* dangling bond on a silicon atom with two Si and one O nearest neighbors, in the vicinity of the interface of the Si(001)/SiO$_{2}$/HfO$_{2}$ stack, 0.5 Å into the Si from interface 4, the lower (001) face of Si against SiO2, total charge 0, reaction: Si-H + HCl → Si-Cl + H2: HSE06 (remark: one path at one site in one model; not checked against measurements) forward barrier 1.14 eV, reverse barrier 1.40 eV, reaction energy (final less initial state) -0.27 eV
* Si DB backed by three O atoms near the Si(111)/SiO$_{2}$ interface, 4.8 Å into the amorphous SiO2 from interface 2, total charge 0, reaction: Si• + H2 → Si-H + H: r2SCAN (remark: one path at one site in one model; the same calculation in HSE06 missed its lab check) forward barrier 0.35 eV, reverse barrier 0.15 eV, reaction energy (final less initial state) 0.20 eV
* O-vacancy defect near the interface of an amorphous SiO$_{2}$ film on amorphous InGaZnO$_{4}$ (model #2), 5.4 Å into the amorphous SiO2 from interface 1, total charge 0, reaction: Si-Si + HCl → Si-Cl + H-Si: HISS (remark: one path at one site in one model; may include a change elsewhere in the stack; not checked against measurements) forward barrier 1.87 eV, reverse barrier 1.58 eV, reaction energy (final less initial state) 0.28 eV
* a Si dangling bond (backed by two C and one N) near the interface of nitrided SiO2 on 4H-SiC(11-20), 0.6 Å into the 4H-SiC from interface 1, total charge 0, reaction: Si-H + H2O → Si-OH + H2: HISS (remark: one path at one site in one model; not checked against measurements) forward barrier 1.28 eV, reverse barrier 1.63 eV, reaction energy (final less initial state) -0.35 eV
* SiO$_{2}$/Si$_{0.75}$Ge$_{0.25}$(110) strained to Si, Si dangling bond (backed by three Si, a centre of the Pb family) near the interface, 0.9 Å into the Si0.75Ge0.25 from interface 1, total charge 0, reaction: Si• + HCl → Si-Cl + H: r2SCAN (remark: one path at one site in one model; the released atom ends up bonded, not free; not checked against measurements) forward barrier 0.18 eV